Al substituting for Ru at the RuAl(110)/Ti-terminated TiN(111) coincidence interface (preferred site, one antisite defect in every 1.64 nm², 13:21 surface cells coincident, 11.3° twist, TiN lattice strained by 1.7% and -1.2%) was studied in r2SCAN (remark: an idealized interface, with no sites tried inside the TiN), where its nearest-neighbour Al-Ru distance of the antisite atom equals 2.66 Å, its d$_{min}$(Al-Al) from the antisite atom equals 2.67 Å, its nearest-neighbour Al-Ti distance of the antisite atom equals 2.81 Å, its Bader partial charge of the Al antisite defect atom equals 0.58 e, its Hirshfeld magnetic moment of the Al antisite equals 0.00 μ_B and its Voronoi volume of the Al antisite equals 15.2 Å³.

Al substituting for Ru at the Σ5 (310)[001] symmetric tilt grain boundary in CsCl-type RuAl (most stable site, one antisite atom per 0.84 nm²) was studied in r2SCAN, where its nearest-neighbour Al-Ru distance of the antisite atom equals 2.43 Å, its d$_{min}$(Al-Al) from the antisite atom equals 2.49 Å and its Voronoi volume of the Al antisite equals 15.7 Å³.